Computed values

Crystal	Symmetry	Method	Remark	Semi-local surface gap normalised to the bulk value, E$_g$,surf/E$_g$,bulk [%]
Al$_2$Ag$_2$Te$_3$S	C2, no. 5	derived from a search for surface states (r2SCAN+rVV10)	may differ on a face or cut of like energy	100
BeCdS$_2$	Pna2$_1$, no. 33	derived from a search for surface states (r2SCAN)	may differ on a face or cut of like energy	100
olivine-type Ca$_2$GeO$_4$	-	derived from a search for surface states (r2SCAN)	-	88
Cu$_2$BaO$_2$	I4$_1$/amd, no. 141	derived from a search for surface states (r2SCAN+rVV10)	-	85
spinel Ga$_2$MgO$_4$	-	derived from a search for surface states (r2SCAN)	may differ on a face or cut of like energy	84
3C-SiC	F-43m	derived from a search for surface states (r2SCAN)	-	36
SnGa$_2$MgN$_4$	I$\bar{4}$2m, no. 121	derived from a search for surface states (r2SCAN+rVV10)	may differ on a face or cut of like energy	74
pyrochlore Bi2Sn2O7	Fd-3m	derived from a search for surface states (r2SCAN)	the crystal distorts in a learned potential	75
Cu1 Ge4 Ho2 O12	P-1, triclinic	derived from a search for surface states (r2SCAN+rVV10)	may differ on a face or cut of like energy; 4f levels left out	94
CdZn3Se4	P-43m	derived from a search for surface states (r2SCAN+rVV10)	-	98
Ag2Al2Se3S	C2	derived from a search for surface states (r2SCAN+rVV10)	may differ on a face or cut of like energy	90
Mg2VN3	Cmc21	derived from a search for surface states (r2SCAN)	-	99